Simulation summary

| compound | symmetry | case | theory | remark | result |
|---|---|---|---|---|---|
| isolated neutral Li–Ru atom pair | - | lowest-lying state found, measured from the free-atom dissociation limit | scalar-relativistic MP2 | not checked against measurements | interatomic potential at 0.35 Å 802.5 eV; interatomic potential at 0.4 Å 565.1 eV; interatomic potential at 0.45 Å 405.3 eV; interatomic potential at 0.5 Å 296.4 eV; interatomic potential at 0.6 Å 167.5 eV; interatomic potential at 0.7 Å 99.91 eV |
| amorphous In-Ga oxide (In:Ga = 1:1) | - | In atom (neighbours O at 2.04, 2.06, 2.09 and 2.23 Å; H at 1.87 Å; nearest metal Ga at 3.00 Å; 1.87 Å from the defect) at an O vacancy holding one H (charge +1; as H on metal; the missing O was bonded to 3 In; nearest metals In at 2.0 Å, In at 2.1 Å, In at 2.5 Å, Ga at 3.2 Å and In at 3.5 Å) | r2SCAN ΔSCF | not checked against measurements; a learned potential made the glass; without the cell's charged background, about 0.2 eV higher per unit of positive charge | XPS chemical shift ΔE_b of the In 3d level relative to its mean in the defect-free film 0.14 eV |
| α-cristobalite SiO2(101) with 4.9 single silanols per nm² | - | band of the wag of NH2 bonded to Hf (mixed with the Hf-N stretch of NH2 bonded to Hf; one mode per cell) at the reacting site after the step O-HfCl3* + NH3 → O-HfCl2(NH2)* + HCl (earlier: HfCl4 binds at O-H and loses Cl as HCl), 1.6 nm² cell | r2SCAN+rVV10 | the product may have lower forms; less sure, as it couples to atoms that were held | contribution of the assigned motion to the band 59 % |
| gaseous Si(hmds)(OMe)3 | - | hmds: bis(trimethylsilyl)amido | PBE0-D3(BJ) | - | electric dipole moment 0.94 D; energy of the highest-lying occupied molecular orbital -7.12 eV; theoretical HOMO–LUMO gap 6.82 eV; ZPE correction to the electronic energy 943.3 kJ/mol; standard molar entropy at 298 K 720 J/(mol K); harmonic ν̃ of the most intense IR band 941 1/cm |
| aqueous Si(OH)F2-H + HF reaction (Si-H cleavage) | - | microsolvated by 3 extra waters, 1 mol/L etchant, associative route | ωB97M-V/C-PCM//B3LYP-D4 | this method missed its lab check; the change with temperature is unreliable | decadic logarithm of the Eyring–Polanyi rate per bond in s⁻¹ at 80 °C with etchant at 1 mol dm⁻³ 1.5 |
| metal–ferroelectric–metal stack (P4mm KNbO3 (001) film, RuAl (001) electrodes with Ru termination, short-circuited) | - | 17 cation layers, NbO2-terminated, CsCl-type RuAl strained to match the film, abrupt interfaces, single domain | LDA on r2SCAN+rVV10 geometries | the same calculation in r2SCAN+rVV10 missed its lab check; the electrode is strained by up to 5.8%; sensitive to the k-mesh; carriers spilled into the film in r2SCAN+rVV10, so barriers and fields reflect a pinned band edge, not the interface; includes any change in the interface's bonding | Φ_n(P away from electrode) − Φ_n(P toward electrode) 0.72 eV |
| melt-quenched amorphous InGaZnO4 (quench rate 3 K/ps) | - | In atom (bonded to 5 O; 3.72 Å from the defect) at an O vacancy (charge 0; the missing O was bonded to 1 In and 2 Ga; nearest metals Ga at 1.5 Å, Ga at 1.7 Å, In at 2.4 Å, In at 3.2 Å and Ga at 3.6 Å) | r2SCAN meta-GGA | not checked against measurements; a learned potential made the glass; with the core hole its sign may differ | initial-state chemical shift of the In 1s binding energy from its mean in the defect-free film -0.07 eV; initial-state chemical shift of the In 1s XPS binding energy from the same atom's defect-free value 0.02 eV |
| Ge(001)-(2×1), bare except at the reaction site | - | reaction GeH2* → Ge* + H2(g) (elimination from an adsorbed fragment; the group's H leaves with one of its own H atoms) bridging the two atoms of one dimer (Ge and Ge), 2.56 nm² surface cell | transition-state theory on HSE06-D3(BJ)//r2SCAN+rVV10 | not checked against measurements; the surface rearranged as it relaxed | log10 of the rate coefficient for crossing the barrier, in s⁻¹, at 300 °C 4.0; log10 of the rate coefficient for crossing the barrier, in s⁻¹, at 400 °C 5.4; log10 of the rate coefficient for crossing the barrier, in s⁻¹, at 500 °C 6.4 |
| a single Mo adatom on Cu(100) with Ru in a quarter of its top layer | - | - | GGA-PBEsol | the adatom is metastable, as it's lower once it enters or rearranges the surface; the added element's arrangement is assumed | energy change on exchange with a surface atom -1.186 eV |
| monoclinic HfO2 | P21/c | interstitial Mo, charge +3, spin 1/2, about C1 symmetry, nucleus: O with 1 Mo at 2.04 Å and 4 Hf at 2.13 to 2.50 Å, 2.04 Å from the atom with the most spin | HSE06 hybrid DFT | - | ¹⁷O hyperfine coupling (A_xx + A_yy + A_zz)/3 -4.75 MHz; ¹⁷O axial hyperfine parameter b with A∥ = a + 2b -6.03 MHz; e²qQ/h for ¹⁷O -2.91 MHz; η_EFG 0.84; local spin population from Voronoi analysis 0.041 electrons; s contribution to the site's PAW-sphere spin magnetisation 0.001 electrons |
| a-Ga2O3 | - | O atom (bonded to 3 Ga; 3.84 Å from the defect) at an O vacancy (charge 0; the missing O was bonded to 3 Ga; nearest metals Ga at 1.5 Å, Ga at 1.6 Å, Ga at 2.5 Å, Ga at 3.3 Å and Ga at 3.3 Å) | r2SCAN meta-GGA | not checked against measurements; a learned potential made the glass; with the core hole its sign may differ | initial-state chemical shift of the O 1s binding energy from its mean in the defect-free film -0.10 eV; initial-state chemical shift of the O 1s XPS binding energy from the same atom's defect-free value -0.13 eV |
| O vacancy with one H inside, in amorphous InGaO (cation ratio In:Ga = 1:5) | - | - | HSE06 (relaxed in HSE06) | a learned potential made the glass; not checked against measurements | site-to-site standard deviation of the lowest H hopping barrier, metal-to-metal hops, q = +1 0.58 eV; standard deviation across sites of the minimum activation energy for a single hop of H from a metal to a hydroxyl, in the +1 charge state 0.26 eV |
| amorphous mixed oxide of indium, gallium and zinc in the atomic proportions 5:1:3 | - | O atom (of a hydroxyl; neighbours Zn at 2.03 Å (which has 4 O), In at 2.36 Å (6 O), In at 2.39 Å (6 O); H at 0.969 Å; 0.97 Å from the defect) at interstitial H (charge +1; as a hydroxyl; nearest metals Zn at 2.4 Å, In at 2.7 Å, Ga at 2.8 Å, In at 2.8 Å and Zn at 3.0 Å) | r2SCAN meta-GGA | such values missed their lab check; a learned potential made the glass | ¹⁷O quadrupole coupling constant (C_Q) -6.15 MHz; quadrupolar asymmetry 0.56 |
| substitutional Se on the S site in freestanding 1T-SnS2 monolayer | - | - | rev-vdW-DF2 | - | most stable charge state for E_F at midgap 0.00 e |
| amorphous In-Ga-Zn oxide (In:Ga:Zn = 5:1:6) | - | 90 O atoms, defect-free, quenched sample 2 | r2SCAN meta-GGA | not checked against measurements; a learned potential made the glass | mean initial-state O 1s core-level shift (CLS) of the 3 sites with 1 Ga and 2 Zn nearest neighbours, relative to the mean binding energy of all O sites -0.31 eV; average initial-state O 1s binding energy shift of the 5 atoms coordinated by 2 In, 1 Ga and 1 Zn relative to the overall O average 0.25 eV; mean initial-state O 1s core-level shift (CLS) of the 5 sites with 2 In and 1 Zn nearest neighbours, relative to the mean binding energy of all O sites -0.39 eV; mean initial-state O 1s core-level shift (CLS) of the 20 sites with 2 In and 2 Zn nearest neighbours, relative to the mean binding energy of all O sites 0.03 eV; initial-state ΔBE(O 1s), avg. of the 5 atoms bonded to 3 In vs. avg. of all O -0.33 eV; mean initial-state O 1s core-level shift (CLS) of the 11 sites with 3 In and 1 Zn nearest neighbours, relative to the mean binding energy of all O sites 0.16 eV |
| bcc W(110)/Si (7 atoms/nm²)/bcc W(110) interface | - | bottom-to-top order, close-packed directions parallel | GGA-PBEsol | the same calculation in r2SCAN missed its lab check; an idealized interface; the parted faces rebuild; a lower structure may exist | separation energy per unit area at the weakest plane 5.61 J/m^2 |